Computed values

CF2 adsorption on fluorinated bixbyite Y2O3(111), F coverage 9.3 nm⁻², molecularly adsorbed at 0.52 per nm² / HSE06-D3//r2SCAN+rVV10 (remark: not checked against measurements; one of several forms of this termination; at best metastable, as a reacted form is lower in r2SCAN+rVV10) / adsorption energy (negative if bound): -1.79 eV
Al(C2H5)3 adsorbed on Al/Rh-terminated RhAl(110) precovered with 5.9 Cl per nm², 1.01 nm² cell / RPBE//rev-vdW-DF2 (remark: the same calculation in rev-vdW-DF2 missed its lab check on clean surfaces; the layer rearranges into a higher form than its reference, and a lower one may exist; it may split as it lands) / adsorption energy (negative if bound): 0.75 eV
BH2I adsorbed on Mo(111) / r2SCAN+rVV10//rev-vdW-DF2 (remark: the same calculation in rev-vdW-DF2 missed its lab check; some starts fell apart, so it may be short-lived) / adsorption energy (negative if bound): -0.72 eV / formation energy (against BH3(g), HI(g) and H2(g)): -1.42 eV
ethyl alcohol adsorbed on an uncovered gold (111) surface, molecularly adsorbed at 0.86 per nm² / r2SCAN+rVV10 (remark: this method missed its lab check; the real surface's reconstruction is left out) / adsorption energy (negative if bound): -0.58 eV
SiMe2(NMe2)2 adsorbed on hydroxylated monoclinic HfO2(001), with 7.6 bridging OH per nm², molecularly adsorbed at 0.95 per nm² / r2SCAN+rVV10 (remark: not checked against measurements) / adsorption energy (negative if bound): -1.07 eV
SiH3(NiPr2)/β-Si3N4(0001) (clean surface), molecularly adsorbed at 0.67 per nm² / RPBE-D3//r2SCAN+rVV10 (remark: not checked against measurements; the surface is metastable, as it has a lower form; at best metastable, as a reacted form is lower in r2SCAN+rVV10) / adsorption energy (negative if bound): -1.41 eV
H2 adsorbed on Al-terminated γ-TiAl(110) precovered with 8.8 H per nm², 1.37 nm² of surface per periodic cell / r2SCAN+rVV10//rev-vdW-DF2 (remark: the same calculation in rev-vdW-DF2 missed its lab check on clean surfaces; the slab's lower magnetic state isn't used) / adsorption energy (negative if bound): 0.04 eV / change in adsorption energy from the clean surface (positive if weaker): 0.08 eV
SiH3Cl adsorbed on Ni/Si-terminated NiSi(111) precovered with 1.9 (Cp) per nm², 1.54 nm² cell / rev-vdW-DF2 (remark: this method missed its lab check on clean surfaces; an adsorbed state may be short-lived) / adsorption energy (negative if bound): -0.52 eV
SiH3CH3* on Si-terminated IrSi(011) (b < a < c) at a preadsorbed F coverage of 5.1 nm⁻², 1.57 nm² of surface per periodic cell / RPBE//rev-vdW-DF2 (remark: the same calculation in rev-vdW-DF2 missed its lab check on clean surfaces; it may split as it lands) / adsorption energy (negative if bound): 0.01 eV
CH3 adsorbed on Ru/Si-terminated CsCl-type RuSi(110) precovered with 8.2 CH3 per nm², 0.97 nm² of surface per periodic cell / rev-vdW-DF2 (remark: this method missed its lab check on clean surfaces; the surface itself rearranges; the layer rearranges into a higher form than its reference, and a lower one may exist) / adsorption energy (negative if bound): -0.92 eV / change in adsorption energy from the clean surface (positive if weaker): 0.92 eV
CH3 coadsorbed with EtCp on Rh(211) (EtCp preadsorbed at 1.7 nm⁻²), 1.78 nm² of surface per periodic cell / r2SCAN+rVV10//rev-vdW-DF2 (remark: the same calculation in rev-vdW-DF2 missed its lab check on clean surfaces; the slab's lower magnetic state isn't used) / adsorption energy (negative if bound): -2.37 eV
Cu(P(CH3)3)(acac) adsorbed on Al-terminated θ-CuAl2(001) precovered with 16.4 H per nm², 1.83 nm² cell, acac: acetylacetonate / r2SCAN+rVV10//rev-vdW-DF2 (remark: the same calculation in rev-vdW-DF2 missed its lab check on clean surfaces; the surface itself rearranges; a bond is so stretched that an adsorbate may be little more than its pieces; the layer rearranges into a higher form than its reference, and a lower one may exist; an adsorbed state may be short-lived; it may split as it lands; may include a further rebuilding of the surface) / adsorption energy (negative if bound): -2.81 eV
GaMe3 adsorbed on hydroxylated monoclinic ZrO2(001), with 7.5 bridging OH per nm², molecularly adsorbed at 0.93 per nm² / ωB97M-V//r2SCAN+rVV10 (remark: not checked against measurements) / adsorption energy (negative if bound): -1.16 eV
SiH2I2 adsorbed on Si-terminated PtSi(011) (axes b < a < c) precovered with 4.4 PF3 per nm², 1.58 nm² cell / RPBE//rev-vdW-DF2 (remark: the same calculation in rev-vdW-DF2 missed its lab check on clean surfaces; the layer has a lower arrangement that the search missed; the search may have missed a lower arrangement of the layer) / adsorption energy (negative if bound): 0.49 eV
I-precovered Ir(111) (4.8 I per nm²) with adsorbed CH3CH2I, 1.03 nm² of surface per periodic cell / optB88-vdW//rev-vdW-DF2 (remark: the same calculation in rev-vdW-DF2 missed its lab check on clean surfaces) / adsorption energy (negative if bound): -0.68 eV / change in adsorption energy from the clean surface (positive if weaker): 0.45 eV
W(CO)6 adsorbate on a fluorinated anatase TiO2(101) slab with 5.2 nm⁻² terminal F and 5.2 nm⁻² bridging F, molecularly adsorbed at 0.86 per nm² / HSE06-D3//r2SCAN+rVV10 (remark: not checked against measurements; the gap nearly closes, so it's sensitive to the cell and method) / adsorption energy (negative if bound): -0.62 eV
SiH3Cl on acac-precovered (3.4 nm⁻²) Si-terminated CoSi2(111), 1.49 nm² cell, acac: acetylacetonate / r2SCAN+rVV10//rev-vdW-DF2 (remark: the same calculation in rev-vdW-DF2 missed its lab check on clean surfaces; the layer has a lower arrangement that the search missed) / adsorption energy (negative if bound): -0.25 eV
MoOCl4 adsorbed on Si-terminated Mo3Si(110) precovered with 3.0 N(CH3)2 per nm², 1.35 nm² cell / RPBE//rev-vdW-DF2 (remark: the same calculation in rev-vdW-DF2 missed its lab check on clean surfaces) / adsorption energy (negative if bound): -0.81 eV / change in adsorption energy from the clean surface (positive if weaker): 0.82 eV
AlBrI2 adsorbate on D0₂₃-type ZrAl3(110), Al termination / r2SCAN+rVV10//rev-vdW-DF2 (remark: the same calculation in rev-vdW-DF2 missed its lab check; some starts fell apart, so it may be short-lived) / adsorption energy (negative if bound): -2.66 eV / formation energy (against Al(s), HBr(g), HI(g) and H2(g)): -5.59 eV
AlClI2 adsorbed on Al/Co-terminated CoAl(110) precovered with 6.6 Cl per nm², 0.91 nm² cell / optB88-vdW//rev-vdW-DF2 (remark: the same calculation in rev-vdW-DF2 missed its lab check on clean surfaces; the layer rearranges into a higher form than its reference, and a lower one may exist) / adsorption energy (negative if bound): -1.01 eV
CoCp2 adsorbed on hydroxylated bixbyite In2O3(111), with 3.4 bridging OH per nm², molecularly adsorbed at 0.56 per nm² / r2SCAN+rVV10 (remark: not checked against measurements; the gap nearly closes, so it's sensitive to the cell and method) / adsorption energy (negative if bound): -1.09 eV
N2H4 on unpassivated GaAs(110), molecularly adsorbed at 0.74 per nm² / RPBE-D3//r2SCAN+rVV10 (remark: the same calculation in r2SCAN+rVV10 missed its lab check) / adsorption energy (negative if bound): -1.18 eV
SiCl4 on Si-terminated NiSi2(111) with 5.2 preadsorbed CH2CHCH2 per nm², 1.15 nm² of surface per periodic cell / r2SCAN+rVV10//rev-vdW-DF2 (remark: the same calculation in rev-vdW-DF2 missed its lab check on clean surfaces; the surface itself rearranges; the layer has a lower arrangement that the search missed; the search may have missed a lower arrangement of the layer) / adsorption energy (negative if bound): -0.60 eV / change in adsorption energy from the clean surface (positive if weaker): -0.17 eV
AsH3 adsorbed on bare In0.5Ga0.5As(110), coverage 0.69 per nm², intact / RPBE-D3//r2SCAN+rVV10 (remark: the same calculation in r2SCAN+rVV10 missed its lab check; the alloy is an ordered stand-in) / adsorption energy (negative if bound): -0.48 eV